Computed values

HSE06 on r2SCAN geometries predicts that an O atom (bonded to 1 In, 1 Ga and 1 Zn; 3.98 Å from the defect) at interstitial H (charge +1; as a hydroxyl; nearest metals Zn at 2.5 Å, In at 2.6 Å, Zn at 2.6 Å, Ga at 2.7 Å and Zn at 2.9 Å) in a-InGaZnO$_4$ (low density, 5.53 g/cc) (remark: such values missed their lab check; a learned potential made the glass; the structure isn't a minimum in HSE06; includes a lasting rearrangement of the glass) has a quadrupole coupling C_Q of ¹⁷O of 4.86 MHz.
LAK on r2SCAN geometries gives an O atom (bonded to 4 In at 2.11 to 2.46 Å) in amorphous InGaZnO_x (In/Ga/Zn molar ratio 2/1/2) (defect-free quenched configuration #2) (remark: such values missed their lab check; a learned potential made the glass) a quadrupole coupling C_Q of ¹⁷O of -2.24 MHz.